First-principles data

formula  space group  functional  result
Y3PdAl3  C2/m  DFT (r2SCAN)  number of 4d electrons per yttrium atom in filled states 2.0; Y 4d-band center vs. E_F (occupied states) -1.53 eV; number of 4d electrons per palladium atom in filled states 9.3; Pd 4d-band center vs. E_F (occupied states) -3.54 eV; number of 3p electrons per aluminum atom in filled states 2.4; Al 3p-band center vs. E_F (occupied states) -1.88 eV
ScPdAgZn  F-43m  DFT (r2SCAN)  shear elastic modulus 29.4 GPa; Young's modulus (Y) 81.3 GPa; Poisson's ratio ν 0.38; density 8.14 g/cc; B 116 GPa; A_U 2.0
Ca2PtAuN  P4/mmm  DFT (r2SCAN)  shear elastic modulus 41.7 GPa; Young's modulus (Y) 108 GPa; Poisson's ratio ν 0.29; density 8.40 g/cc; B 77.2 GPa; A_U 1.1
Ba2AgBi2  C2/m  r2SCAN+rVV10  number of 5p electrons per barium atom in filled states 6.0; Ba 5p-band center vs. E_F (occupied states) -14.24 eV; number of 4d electrons per silver atom in filled states 9.9; Ag 4d-band center vs. E_F (occupied states) -5.23 eV; number of 6s electrons per bismuth atom in filled states 1.8; Bi 6s-band center vs. E_F (occupied states) -10.72 eV
Ni2ZrSi  Cmcm  DFT (r2SCAN)  interband ε_2 at 0.5 eV 36; interband ε_2 at 0.75 eV 30; interband ε_2 at 1 eV 21; interband ε_2 at 1.25 eV 31; interband ε_2 at 1.5 eV 33; interband ε_2 at 2 eV 23
RbPuIrO6  C2/m  r2SCAN+U  minimum Ir–O interatomic distance 1.89 angstrom; minimum Pu–O interatomic distance 1.91 angstrom; minimum Rb–O interatomic distance 3.07 angstrom
C5H10Cl2CuN4  P-1  hybrid DFT (HSE06)  magnitude of the largest Cu magnetic moment within atomic spheres 0.68 μB; magnitude of the largest Cl magnetic moment within atomic spheres 0.14 μB
CsPaCl5  C2/c  r2SCAN+rVV10  minimum Pa–Cl interatomic distance 2.58 angstrom; minimum Cs–Cl interatomic distance 3.49 angstrom
MgRhF6  R-3  DFT (r2SCAN)  avg. Bader vol. (Mg) 4.5 Å³; avg. Bader vol. (Rh) 10.3 Å³; avg. Bader vol. (F) 13.8 Å³
SrPt2Zn  R-3m  DFT (r2SCAN)  atomic volume 19.0 Å³/atom
Zr2TaC2  C2/c  DFT (r2SCAN)  DOS(E_F) 0.32 per eV per atom
MnV2Se4S2  R3m  r2SCAN+rVV10  number of 3d electrons per manganese atom in filled states 5.3; Mn 3d-band center vs. E_F (occupied states) -3.65 eV; number of 3d electrons per vanadium atom in filled states 3.8; V 3d-band center vs. E_F (occupied states) -2.48 eV; number of 4p electrons per selenium atom in filled states 4.4; Se 4p-band center vs. E_F (occupied states) -3.34 eV
Cs2Ag2HgCl6  R-3m  r2SCAN+rVV10  in-plane (ab) electron effective mass 0.24 m_e; electron mass parallel to the c-axis 0.30 m_e
Na3La2PaS6  C2/m  DFT (r2SCAN)  minimum Pa–S interatomic distance 2.79 angstrom; minimum La–S interatomic distance 2.91 angstrom; minimum Na–S interatomic distance 2.91 angstrom
NiMnS3  R-3  DFT (r2SCAN)  bulk modulus B 92 GPa
KTlAgCl6  C2  r2SCAN+rVV10  electron band mass 12.00 m_e